Q: What does MACE-MPA-0 (machine-learned potential) give for NaBiO2 in C2/c, No. 15?
A: The formation energy is -1.52 eV per atom.

Q: What does MACE-MPA-0 (machine-learned potential) give for the (100) surface of Ga5P4Sb in Imm2, No. 44 (6.0 Å film)?
A: The surface energy is 0.63 J/m².

Q: What does rSCAN give for the (11-20) surface of Mg5S3Se2 in R3m, No. 160 (6.2 Å film)?
A: The electron affinity is 2.99 eV.

Task: estimate the PBE0@PBE result for a neutral O vacancy (next to 1 Al and 3 Ga) in Ga2Al2SiO8 in C2/m (39-atom cell).
Answer: calculated widest gap near the Fermi level 4.713 eV and calculated gap between filled and empty levels 4.713 eV

Q: What does LDA give for the (11-20) surface of CsICl2 in R-3m, No. 166 (6.0 Å film)?
A: The ionization potential is 6.19 eV.

Task: estimate the PBE0 result for beta-Si3N4.
Answer: calculated widest gap near the Fermi level 6.610 eV and calculated gap between filled and empty levels 6.610 eV
Experiment gives Si3N4 (amorphous) a band gap of 5.0 eV (stoichiometric).

Task: estimate the r2SCAN result for a neutral v_Y center in Y2BiO2 in I4/mmm, No. 139 (25-atom cell, from the pure elements).
Answer: formation energy 7.77 eV

Q: What does LDA give for the (11-20) surface of Pb2CGe in R3m, No. 160 (9.9 Å film) (remark: doubtful)?
A: The density of states within about 0.2 eV of the Fermi level is 0.410 states/eV per atom.